DFT results

According to DFT (PBEsol), N incorporated on the Se sublattice (site 2 of 2) in Cd₃SSe₂ (space group P31m) (25% N substitution) has a calculated widest gap near the Fermi level of 0.438 eV and a calculated gap between filled and empty levels of 0.000 eV.

According to DFT-LDA, the (101) surface of Al₄PtGe (space group P4/mmm) (d_slab = 6.9 Å) (remark: doubtful: it includes the strain energy of another functional's geometry) has a surface energy of 1.02 J/m2.

At the DFT (r2SCAN) level, the (100) surface of NiCo₃ (space group Pmmn) (d_slab = 11.9 Å) shows a work function of 4.95 eV.

At the vdW-DF-cx level, Se incorporated on the Te sublattice in 1T-TiTe₂ (space group P3̄m1) (on 1 of 18 sublattice sites) (remark: doubtful: it includes the strain energy of another functional's geometry) shows a substitution energy of -0.66 eV.